r2SCAN run on amorphous In-Ga oxide (In:Ga = 1:1), In atom (bonded to 5 O at 2.05 to 2.19 Å) (the higher in coupling of 2 such), defect-free, quenched sample 3 (remark: such values missed their lab check, which had only other elements; a learned potential made the glass) finished: quadrupole coupling C_Q of ¹¹⁵In = 260 MHz, field-gradient asymmetry η = 0.88
HSE06 run on CdPt2Sr2 in Immm, orthorhombic, r2SCAN-relaxed structure, a < b < c finished: mean Fermi velocity = 8.29 ×10⁵ m/s